DFT results

A Si dangling bond (backed by three Si, a centre of the Pb family) near the interface of SiO₂ on Si(001) (0.9 Å into the Si from interface 1, total charge 0, reaction: Si-F + H2O → Si-OH + HF) was studied in r2SCAN (remark: one path at one site in one model; the reactants have a lower arrangement; not checked against measurements), where its E_IS − [E(neutral passivated site) + E(H₂O, gas)] equals 0.20 eV.
a Ge dangling bond (backed by two Si and one Ge) near the interface of SiO2 on relaxed Si0.5Ge0.5(001) (1.4 Å into the Si0.5Ge0.5 from interface 1, total charge 0, reaction: Ge-F + H2O → Ge-OH + HF) was studied in HISS (remark: one path at one site in one model; not checked against measurements), where its E_IS − [E(neutral passivated site) + E(H₂O, gas)] equals -0.07 eV, its transition state (TS) energy with the non-interacting neutral passivated defect and H₂O gas molecule as the reference equals 1.07 eV and its energy of the final configuration relative to an isolated uncharged passivated centre and one H₂O molecule in vacuum equals 0.10 eV.